DFT results

formula; system; method; remark; result
*Mo(NH)F2 → *MoF2 + *NH on β-Mo2N(001) (Mo/N-terminated); -; optB88-vdW//rev-vdW-DF2; this method puts whole depositions too far uphill; reaction energy relative to isolated adsorbed species, without coadsorbate interactions 0.06 eV
bare TiN(100); reaction GaMe3 → GaMe2* + Me* (GaMe3 = trimethylgallium), 1.16 nm² cell; RPBE//r2SCAN+rVV10; not checked against measurements; energy change of reaction from isolated reactants to adsorbed products 0.75 eV
Ru(0001) (clean surface); reaction phenol → C6H5O* + H* (by C-H scission), 1.01 nm² periodic slab model; r2SCAN+rVV10; not checked against measurements; energy change of reaction from isolated reactants to adsorbed products -2.63 eV
reaction Ir(CO)3* + AlH3Cl* → IrH(CO)3* + AlH2Cl* on the Al/Ir-terminated IrAl(110) surface; -; RPBE//rev-vdW-DF2; "this method puts whole depositions too far uphill; a bond is so stretched that an adsorbate may be little more than its pieces"; reaction energy relative to isolated adsorbed species, without coadsorbate interactions -0.22 eV
otherwise H-covered Si(001)-2×1; reaction InCl3(g) → InCl2* + Cl* (dissociative adsorption) at the two atoms of one dimer (bare Si and bare Si), 2.36 nm² cell; rev-vdW-DF2//r2SCAN+rVV10; not checked against measurements; final-state energy referenced to the separated reactants -2.93 eV
CHC(O)CF(O)O* → CHCO* + OCFO* on Cu(111); -; optB88-vdW//rev-vdW-DF2; not checked against measurements; reaction energy relative to isolated adsorbed species, without coadsorbate interactions -1.53 eV
the reaction SiCl2CH3* → CH3* + SiCl2* on Ru/Si-terminated CsCl-type RuSi(110); -; RPBE//rev-vdW-DF2; not checked against measurements; reaction energy relative to isolated adsorbed species, without coadsorbate interactions 0.78 eV
reaction Pt(MeCp)(CH3)2* → Pt(CH3)2* + (MeCp)* on Pt(111); -; rev-vdW-DF2; this method puts whole depositions too far uphill; reaction energy relative to isolated adsorbed species, without coadsorbate interactions -0.35 eV
MoCl5* + SiH3* -> MoCl4* + SiH3Cl* on Si-terminated Mo3Si (110); -; RPBE//rev-vdW-DF2; this method puts whole depositions too far uphill; reaction energy relative to isolated adsorbed species, without coadsorbate interactions -0.54 eV
*CCHCHC(C)O → *CCHCHCC + *O over Ir(211); -; RPBE//rev-vdW-DF2; not checked against measurements; reaction energy relative to isolated adsorbed species, without coadsorbate interactions -0.44 eV
fluorinated m-ZrO2(-111) with 18.0 F/nm²; ligand transfer F* + SiCl2(CH3)2 → Cl* + SiFCl(CH3)2, which hands Cl to a top Zr atom (originally bonded to 5 F and 3 O), in-plane supercell area: 1.33 nm2; HSE06-D3(BJ)//r2SCAN+rVV10; "not checked against measurements; the product has a lower form; the starting site has a lower form; the surface is metastable, as it has a lower form"; "overall reaction energy, separated reactants to separated products 0.68 eV; desorption energy of the product molecule 1.26 eV"
BHN(CH3)2* → N(CH3)2* + BH* on Mo(321); -; rev-vdW-DF2; not checked against measurements; reaction energy relative to isolated adsorbed species, without coadsorbate interactions -0.25 eV
amorphous Si3N4 with 4.3 NH2 and 4.3 NH per 100 Å² of surface; "reaction Mo(CO)6 → Mo(CO)5* + CO at a full inhibitor layer of HCOOH (bound by HCOOH + NH2* → CHO2* + NH3; 4.3 per nm²), 1.16 nm² periodic slab model"; HSE06-D3(BJ)//r2SCAN+rVV10; "not checked against measurements; its edge-sharing tetrahedra may be unusually reactive; one patch of a glass that a learned potential made; the slab has a lower form"; energy change of reaction from isolated reactants to adsorbed products 0.37 eV
elementary step SiH2* → SiH* + H* at the Ni/Si-terminated (111) surface of NiSi; -; r2SCAN+rVV10//rev-vdW-DF2; not checked against measurements; reaction energy relative to isolated adsorbed species, without coadsorbate interactions -1.16 eV
cyclo[CCCHCHCH]* → CCHCHCHC* on Al-terminated Al3Ta(110); -; rev-vdW-DF2; not checked against measurements; reaction energy relative to isolated adsorbed species, without coadsorbate interactions 0.34 eV
elementary step CHCHCHC* → CHCHC* + CH* on θ-CuAl2(001) with Al termination; -; rev-vdW-DF2; not checked against measurements; reaction energy relative to isolated adsorbed species, without coadsorbate interactions -0.27 eV